cubic perovskite KPaO3 by HSE06 hybrid DFT → calculated smallest valence-to-conduction band separation at the same k-point 5.36 eV, calculated energy gap including spin-orbit interaction 4.29 eV